First-principles data

tetragonal Br2 Cs2 I4 Sn1(1 0 1) surface in I4/mmm, 20.5 Å film
functional: PET-OMat-S (machine-learned potential)
surface energy γ: 0.02 J m-2

monoclinic Al2 As5 B1 In2(0 1 0) surface in Cm, 6.0 Å film
functional: LDA
surface energy γ: 0.79 J m-2

S phase (MgCuAl2), (0 0 1) facet, 7.0 Å film
functional: LDA
remark: doubtful: it includes the strain energy of another functional's geometry
surface energy γ: 1.59 J m-2

D023 ZrAl3(1 0 0) surface in I4/mmm, 8.0 Å film
functional: PBEsol
surface energy γ: 1.87 J m-2

ZrSiO4 in I-4m2, (100) surface, 9.3 Å film
functional: r2SCAN
remark: doubtful: it includes the strain energy of another functional's geometry
surface energy γ: 0.90 J m-2

hexagonal Bi3 Na1(0001) surface in P6_3/mmc, 11.2 Å film
functional: PET-MAD-S 1.6 (machine-learned potential)
surface energy γ: 0.26 J m-2

cubic Ni3 Si1(1 1 1) surface in Pm-3m, 10.1 Å film
functional: LDA
remark: doubtful: it includes the strain energy of another functional's geometry
surface energy γ: 2.45 J m-2

Ti3CN2 in I4/mmm, (001) surface, 19.1 Å film
functional: PBEsol
surface energy γ: 1.33 J m-2